PbThI5Br (Cc), tantalum at the thorium position, 1 in 4
functional: HSE06
calculated widest gap in the density of states around EF: 1.277 eV
calculated gap between the highest occupied and lowest unoccupied levels: 1.277 eV
total spin moment per cell: 1 μB
max. atomic spin moment ms: 0.570 μB